DFT results

Formula  Case  Functional  Remark  Result
freestanding HfO2 membrane with (111) faces and 6 cation layers, derived from the monoclinic P21/c polymorph  unpassivated, 49 Å² cell containing 2 La_Hf and 1 oxygen vacancy, dopants in the first cation layer at the surface  r2SCAN+rVV10  not checked against measurements  dopant-induced mean bond-vector change of cation layer 1 (layers counted from the face near the dopants) 0.54 angstrom; dopant-induced mean bond-vector change of cation layer 2 (layers counted from the face near the dopants) 0.23 angstrom; dopant-induced mean bond-vector change of cation layer 3 (layers counted from the face near the dopants) 0.05 angstrom; dopant-induced mean bond-vector change of cation layer 4 (layers counted from the face near the dopants) 0.02 angstrom; dopant-induced mean bond-vector change of cation layer 5 (layers counted from the face near the dopants) 0.01 angstrom; dopant-induced mean bond-vector change of cation layer 6 (layers counted from the face near the dopants) 0.01 angstrom
a free-standing (001) film of 6 cation layers cut from monoclinic (P21/c) ZrO2  2×1 cell, bare, doped with 1 La for Zr and 1 interstitial H per 54 Å² cell, dopants in the middle layers  r2SCAN+rVV10  not checked against measurements  mean Δ bond vector, doped vs undoped, cation layer 1 from the surface, symmetrized over both faces 0.08 angstrom; mean Δ bond vector, doped vs undoped, cation layer 2 from the surface, symmetrized over both faces 0.16 angstrom; mean Δ bond vector, doped vs undoped, cation layer 3 from the surface, symmetrized over both faces 0.20 angstrom
a free-standing (-111) film of 6 cation layers cut from monoclinic (P21/c) ZrO2  bare, doped with 1 Si for Zr per 44 Å² cell, dopants in the middle layers  r2SCAN+rVV10  not checked against measurements  mean Δ bond vector, doped vs undoped, cation layer 1 from the surface, symmetrized over both faces 0.08 angstrom; mean Δ bond vector, doped vs undoped, cation layer 2 from the surface, symmetrized over both faces 0.12 angstrom; mean Δ bond vector, doped vs undoped, cation layer 3 from the surface, symmetrized over both faces 0.29 angstrom
freestanding HfO2 membrane with (001) faces and 6 cation layers, derived from the monoclinic P21/c polymorph  2×1 lateral cell (53 Å²), no adsorbates, 1 substitutional Mg at Hf sites and 1 V_O, dopants in the subsurface cation layer  r2SCAN+rVV10  not checked against measurements  dopant-induced mean bond-vector change of cation layer 1 (layers counted from the face near the dopants) 0.78 angstrom; dopant-induced mean bond-vector change of cation layer 2 (layers counted from the face near the dopants) 0.79 angstrom; dopant-induced mean bond-vector change of cation layer 3 (layers counted from the face near the dopants) 0.24 angstrom; dopant-induced mean bond-vector change of cation layer 4 (layers counted from the face near the dopants) 0.12 angstrom; dopant-induced mean bond-vector change of cation layer 5 (layers counted from the face near the dopants) 0.07 angstrom; dopant-induced mean bond-vector change of cation layer 6 (layers counted from the face near the dopants) 0.05 angstrom
a free-standing (111) film of 6 cation layers cut from polar orthorhombic (Pca21) Hf0.5Zr0.5O2  polar axis c, Hf and Zr in alternate planes, 1×2 cell, with 2 × (OH⁻ added on the positive face and H⁺ added on the negative face), doped with 2 La for Hf and 1 O vacancy per 91 Å² cell, dopants in the outermost cation layer at the polarization's positive face  r2SCAN+rVV10  not checked against measurements; includes a lasting rearrangement of the host  mean change on doping in the bond vectors of cation layer 1, counted from the polarization's positive face 0.44 angstrom; mean change on doping in the bond vectors of cation layer 2, counted from the polarization's positive face 0.09 angstrom; mean change on doping in the bond vectors of cation layer 3, counted from the polarization's positive face 0.02 angstrom; mean change on doping in the bond vectors of cation layer 4, counted from the polarization's positive face 0.01 angstrom; mean change on doping in the bond vectors of cation layer 5, counted from the polarization's positive face 0.00 angstrom; mean change on doping in the bond vectors of cation layer 6, counted from the polarization's positive face 0.00 angstrom
free-standing Hf0.5Zr0.5O2 slab (parent phase: polar orthorhombic Pca21, orientation: (100), cation layers: 6)  polar axis ∥ c, Hf–Zr alternating planes, 1×2 cell, bare, 2 Sm on Hf and 1 V_O per 51 Å² cell, dopants one cation layer beneath the surface at the lower-vacuum-level face (as found before doping)  r2SCAN+rVV10  not checked against measurements  mean change on doping in the bond vectors of cation layer 1, counted from the face with the higher vacuum level before doping 0.01 angstrom; mean change on doping in the bond vectors of cation layer 2, counted from the face with the higher vacuum level before doping 0.01 angstrom; mean change on doping in the bond vectors of cation layer 3, counted from the face with the higher vacuum level before doping 0.04 angstrom; mean change on doping in the bond vectors of cation layer 4, counted from the face with the higher vacuum level before doping 0.13 angstrom; mean change on doping in the bond vectors of cation layer 5, counted from the face with the higher vacuum level before doping 0.37 angstrom; mean change on doping in the bond vectors of cation layer 6, counted from the face with the higher vacuum level before doping 0.43 angstrom
a free-standing (101) film of 6 cation layers cut from tetragonal (P42/nmc) HfO2  indexed on a 3.6 × 3.6 × 5.2 Å cell, bare, doped with 2 Nd for Hf and 1 O vacancy per 45 Å² cell, dopants in the middle layers  r2SCAN+rVV10  not checked against measurements; includes the doped film's leaving its phase  mean Δ bond vector, doped vs undoped, cation layer 1 from the surface, symmetrized over both faces 0.53 angstrom; mean Δ bond vector, doped vs undoped, cation layer 2 from the surface, symmetrized over both faces 0.53 angstrom; mean Δ bond vector, doped vs undoped, cation layer 3 from the surface, symmetrized over both faces 0.52 angstrom
freestanding Hf0.5Zr0.5O2 membrane with (111) faces and 6 cation layers, derived from the monoclinic P21/c polymorph  Hf and Zr in alternate planes, bare, doped with 1 Si for Hf per 49 Å² cell, dopants in the middle layers  r2SCAN+rVV10  not checked against measurements  mean Δ bond vector, doped vs undoped, cation layer 1 from the surface, symmetrized over both faces 0.04 angstrom; mean Δ bond vector, doped vs undoped, cation layer 2 from the surface, symmetrized over both faces 0.11 angstrom; mean Δ bond vector, doped vs undoped, cation layer 3 from the surface, symmetrized over both faces 0.29 angstrom
free-standing ZrO2 slab (parent phase: polar orthorhombic Pca21, orientation: (111), cation layers: 6)  P along c, +P face capped with 1 OH⁻ and −P face with 1 H⁺, 2 Y substituting Zr plus 1 O vacancy per 46 Å² cell, dopants at the film center  r2SCAN+rVV10  not checked against measurements  mean change on doping in the bond vectors of cation layer 1, counted from the polarization's positive face 0.03 angstrom; mean change on doping in the bond vectors of cation layer 2, counted from the polarization's positive face 0.14 angstrom; mean change on doping in the bond vectors of cation layer 3, counted from the polarization's positive face 0.62 angstrom; mean change on doping in the bond vectors of cation layer 4, counted from the polarization's positive face 0.49 angstrom; mean change on doping in the bond vectors of cation layer 5, counted from the polarization's positive face 0.24 angstrom; mean change on doping in the bond vectors of cation layer 6, counted from the polarization's positive face 0.11 angstrom